## zincblende GaAs (space group F-43m, #216), Ga_{As}-H_{i} associate, spin state with total moment 0 μB for defect charge +1 and 1 μB for defect charge 0
hybrid DFT (HSE06) results
remark: the spin is unsure; such values missed their lab check
PL FWHM (0 K, electron capture, initial charge +1): 0.22 eV

## hydroxylated (0001) surface of hexagonal La2O3 with 10.0 OH groups per nm², O atom (bonded to C, and to La of the surface; accepting an H bond from O) of intact adsorbed HCOOH, adsorbed at an areal density of 0.83/nm²
r²SCAN ΔSCF on r²SCAN+rVV10 geometries results
remark: its lab check passed, but had no case like this; one of several forms of this termination; the surface is metastable, as it has a lower form; the substrate's O line converged slowly; at best metastable, as a reacted form is lower; a bond of the surface opens; a little less sure, as it converged slowly
oxygen 1s core-electron binding energy shift (ΔCEBE) from the same level in the substrate: 2.37 eV
final-state (screening) contribution to the O 1s binding energy shift from the substrate line: 1.52 eV

## monoclinic ZrO2, Rh_{Zr}, charge -3, atom: Rh with 4 O at 1.99 to 2.09 Å and 1 Zr at 2.72 Å, part of the defect
r²SCAN ΔSCF results
remark: such values missed their lab check, which had only other elements
Rh 3d BE shift referenced to the rhodium-on-zirconium defect with charge -1: -3.06 eV
initial-state Rh 3d binding-energy shift with respect to the Rh_Zr defect with charge -1: -2.78 eV
final-state contribution to the Rh 3d core-level shift relative to Rh on the Zr site in charge state -1: -0.28 eV

## cubic GaSb, Cr_{Ga}, spin state with total moment 3 μB for defect charge 0 and 4 μB for defect charge -1
DD-r²SCAN results
remark: may be a broken-symmetry spin state; such values missed their lab check
Franck–Condon energy E_FC in final charge state 0, from the ground-state geometry of initial charge state -1: 0.07 eV
electron–phonon coupling strength (Huang–Rhys factor) in charge state 0, from the geometry of charge state -1: 8.1
effective harmonic phonon energy of the q = 0 potential energy curve in the 0/-1 configuration coordinate diagram: 9 meV
Franck–Condon energy E_FC in final charge state -1, from the ground-state geometry of initial charge state 0: 0.07 eV
electron–phonon coupling strength (Huang–Rhys factor) in charge state -1, from the geometry of charge state 0: 8.2
effective harmonic phonon energy of the q = -1 potential energy curve in the 0/-1 configuration coordinate diagram: 9 meV

## amorphous Ga-Zn oxide (Ga:Zn = 1:2), Zn atom (bonded to 4 O at 1.88 to 2.26 Å), defect-free, quenched sample 5
r²SCAN with semicore states results
remark: such values missed their lab check; a learned potential made the glass
⁶⁷Zn quadrupole coupling C_Q (eQV_zz/h): 38.4 MHz

## F-for-OH exchanged (6.9 nm⁻²) reconstructed amorphous InGaZnO4 with OH, recoil ejection of GaF from the surface, kick along the outward normal to the group GaF as a whole with ligands that it shared with its neighbours, which has 3 Ga-O, 1 Ga-F and 1 F-In bonds to the surface and whose Ga lies 1.70 Å below the highest atom, 1.16 nm² cell at 0 K, one trajectory after a recoil of 14.17 eV, the departing fragment being the kicked atoms with any ligands that hung on them, less any that have broken away
r²SCAN molecular dynamics results
remark: a learned potential made the glass
kinetic energy of the departing fragment along the surface normal at t = 96.14 fs: 2.15 eV
kinetic energy of the departing fragment along the surface normal at t = 120.14 fs: 1.97 eV
kinetic energy of the departing fragment along the surface normal at t = 146.6 fs: 1.45 eV
kinetic energy of the departing fragment along the surface normal at t = 180.91 fs: 1.09 eV
kinetic energy of the departing fragment along the surface normal at t = 218.61 fs: 0.67 eV
kinetic energy of the departing fragment along the surface normal at t = 260.04 fs: 0.67 eV

## amorphous HfF4 model, ligand transfer F* + HCOOH → HCOO* + HF, which hands HCOO to a top Hf atom (originally bonded to 6 F), 1.39 nm² supercell
rev-vdW-DF2//r²SCAN+rVV10 results
remark: not checked against measurements; one site of one small amorphous model
adsorption energy before reaction (negative if bound): -1.38 eV
reaction energy from the separated reactants to the separated products: -0.13 eV
ΔE_rxn (separated reactants → adsorbed products, before desorption): -0.42 eV
ΔE_des of the gaseous product: 0.29 eV
energy of reaction from isolated reactants to desorbed products, with the surface in its most stable structure found: -0.23 eV

## amorphous 2:1:3 indium-gallium-zinc oxide, Zn atom (bonded to 4 O at 1.92 to 2.08 Å), quenched structure 4, no defects
r²SCAN with semicore states results
remark: such values missed their lab check; a learned potential made the glass
⁶⁷Zn quadrupole coupling C_Q (eQV_zz/h): 21.0 MHz

## amorphous Ga-Zn-O with Ga:Zn = 1:1, Ga atom (bonded to 4 O at 1.82 to 1.91 Å) (the higher in coupling of 2 such), quenched structure 3, no defects
LAK on r²SCAN geometries results
remark: such values missed their lab check; a learned potential made the glass
⁷¹Ga NMR quadrupolar coupling parameter C_Q: 17.4 MHz

## amorphous 1:1:4 indium-gallium-zinc oxide, O atom (bonded to 4 Zn; 3.00 Å from the defect) at an O vacancy holding one H (charge -1; as H on metal; the missing O was bonded to 1 Ga and 2 Zn; nearest metals Ga at 1.6 Å, Zn at 1.7 Å, Zn at 2.3 Å, Zn at 3.1 Å and Zn at 3.2 Å)
LAK on r²SCAN geometries results
remark: such values missed their lab check; a learned potential made the glass; metals trap two of the electrons, and in HSE06 such forms are almost never as stable as charge +1
¹⁷O quadrupolar coupling constant C_Q: -1.97 MHz

## a free-standing (100) film of 8 cation layers cut from anatase (I41/amd) TiO2, 2×1 cell, with 3 × (O added as a peroxide) on each face per 72 Å² cell
LDA on r²SCAN+rVV10 geometries results
remark: not checked against measurements; these methods wrongly put other TiO2 phases below rutile
E_rel (refs. bulk P42/mnm rutile and free O2, 0 K): 259.2 meV per cation
total energy of the uncleaved crystal relative to that of bulk rutile (space group P42/mnm): -35.8 meV per cation

## OsAl (space group Pm-3m, #221), Br_{i}, most stable position, Br coordination: 2 Al + 4 Os, Br source: Br2(g)
PBEsol on rescaled r²SCAN geometries results
remark: not checked against measurements; the small cell strains the interstitial, raising its energy
solution energy E_sol excluding zero-point energy: 7.77 eV
energy of solution corrected for zero-point vibrations using r2SCAN frequencies: 7.81 eV

## Co (space group Fm-3m, #225), under [100] uniaxial tensile stress
DFT (PBEsol) results
remark: past the first instability in PBEsol
magnetic moment per 1-atom cell at 45% tensile strain: 1.85 Bohr magnetons
magnetic moment per 1-atom cell at 47.5% tensile strain: 1.85 Bohr magnetons

## Sb_W substitutional defect in amorphous WSi2, site average
RPBE on r²SCAN geometries results
remark: not checked against measurements; a learned potential made the glass
formation energy of the substitutional atom, bulk Sb and W references: 2.84 eV

## W(CH3)6 on the Si-terminated tetragonal WSi2(112) surface at an initial I coverage of 4.8 atoms/nm², supercell area of 1.24 nm²
r²SCAN+rVV10//rev-vdW-DF2 results
remark: the same calculation in rev-vdW-DF2 missed its lab check on clean surfaces
adsorption energy (negative values indicate binding): -0.43 eV
shift in adsorption energy vs. the clean surface (positive if weaker): 0.17 eV

## a-SiO2 slab carrying 1.4 free OH per nm² of surface, etch step (*O)3Si(OH) + H2O(g) → (*O)2Si(OH)2 + *OH (H2O breaking the Si-O back bond, with a neighbouring group of the surface as the proton's relay), reaction site: Si, initial bonds to O: 1.62, 1.64, 1.64 and 1.66 Å, bond broken: 1.64 Å, cell area: 1.45 nm²
r²SCAN+rVV10 results
remark: one patch of a glass that a learned potential made; one site of one small amorphous model; other bonds change too; the surface is metastable, as it has a lower form
ΔZPE‡ (relative to the adsorbed state): -0.08 eV
ΔE_ZPE of the transition state vs. separated reactants: 0.06 eV
zero-point vibrational energy (ZPVE) contribution to the reaction energy from isolated reactants to product: 0.13 eV

## HfO2 on SiO2/Si(001), Si atom (bonded to 1 O at 1.62 Å and 3 Si at 2.33 to 2.35 Å; bonded to the added O; 2.8 Å into the Si from the Si/SiO2 interface at the channel's upper face) at interstitial O (charge 0; 3.5 Å into the Si from the Si/SiO2 interface at the channel's upper face) in a stack
hybrid DFT (HSE06) results
remark: one small model of the interface
ground-state intrinsic atomic orbital (IAO) charge on the silicon atom: 0.57 e

## an extra Bi atom in amorphous Ta50Si20N30, relaxed from the largest voids, mean over sites
RPBE on r²SCAN geometries results
remark: the same calculation in r2SCAN missed its lab check; a learned potential made the glass; single hops understate the barrier to diffusion
lowest single-hop migration barrier: 2.39 eV

## gaseous Te(NH2)(OtBu), name: amido(tert-butoxo)tellurium
G0W0@ωB97X-D3(BJ)//ωB97X-D3(BJ) results
remark: not checked against measurements
binding energy of the occupied level numbered 2 from the HOMO, degenerate sets counted once: 9.9 eV
binding energy of the occupied level numbered 3 from the HOMO, degenerate sets counted once: 10.3 eV
binding energy of the occupied level numbered 4 from the HOMO, degenerate sets counted once: 11.2 eV
binding energy of the occupied level numbered 5 from the HOMO, degenerate sets counted once: 12.3 eV
binding energy of the occupied level numbered 6 from the HOMO, degenerate sets counted once: 12.6 eV
binding energy of the occupied level numbered 7 from the HOMO, degenerate sets counted once: 13.2 eV

## a 2-atom Pt cluster on hydroxylated monoclinic HfO2(-111), with 2.3 terminal OH and 2.3 bridging OH per nm², lowest form found, unreacted with the surface
r²SCAN+rVV10 results
remark: this method missed its lab check; rests on an intact structure that is metastable against reacting with the surface
−E_form per atom of the adsorbed cluster, relative to isolated adatoms (positive = stable): -0.33 eV
dissociation energy for loss of one atom as an isolated adatom: -0.67 eV
per-atom energy with the bulk metal as zero: 2.56 eV
binding energy per atom relative to free atoms (positive = bound): 3.55 eV

## reaction Ni(tmeda)* → Ni* + tmeda* on Al-terminated NiAl(100), tmeda: tetramethylethylenediamine
harmonic transition-state theory on r²SCAN+rVV10//rev-vdW-DF2 results
remark: the same calculation in rev-vdW-DF2 missed its lab check on barriers
log10 of the rate constant of the forward reaction in s⁻¹ at 200 °C: 4.2
log10 of the rate constant of the forward reaction in s⁻¹ at 300 °C: 5.9
log10 of the rate constant of the forward reaction in s⁻¹ at 400 °C: 7.0
log10 of the reverse rate coefficient in s⁻¹ per surface site at 300 °C, for unit coverages of the reacting species: 9.2

## hydroxylated bixbyite In2O3(111), with 3.4 bridging OH per nm², reaction O-H* + Sn(OMe)4 → O-Sn(OMe)3* + MeOH (first ligand exchange), 1.78 nm² cell
rev-vdW-DF2//r²SCAN+rVV10 results
remark: not checked against measurements
adsorption energy before reaction (negative if bound): -2.74 eV
reaction energy from separated reactants to separated products: -1.20 eV
reaction energy from separated reactants to separated products, best site found: -1.45 eV
ΔE_rxn from the separated reactants to the adsorbed products, prior to desorption: -1.95 eV
energy of desorption of the gaseous product: 0.75 eV

## Pt (space group Fm-3m, #225), substitutional Sb on the Pt site at the maximum of the generalized stacking fault energy (GSFE) curve for 1/6[11-2] slip on the (111) plane
DFT (r2SCAN) results
Bader charge on Sb at the site closest to the fault plane: 1.10 e
nearest-neighbor distance of Sb on the site nearest the fault plane: 2.775 Å
Bader charge of Sb far from the fault: 1.13 e
nearest-neighbor distance of Sb far from the fault: 2.796 Å
relaxation volume at a bulk-like site far from the fault plane: 4.4 Å³

## gaseous CHClBr, name: bromochloromethyl radical
G0W0@ωB97X-D3(BJ)//ωB97X-D3(BJ) results
remark: not checked against measurements
binding energy of the occupied level numbered 7 from the HOMO, degenerate sets counted once: 15.2 eV
binding energy of the occupied level numbered 8 from the HOMO, degenerate sets counted once: 16.3 eV
binding energy of the occupied level numbered 9 from the HOMO, degenerate sets counted once: 20.2 eV
binding energy of the occupied level numbered 10 from the HOMO, degenerate sets counted once: 21.0 eV
binding energy of the occupied level numbered 11 from the HOMO, degenerate sets counted once: 25.3 eV
binding energy of the occupied level numbered 12 from the HOMO, degenerate sets counted once: 27.7 eV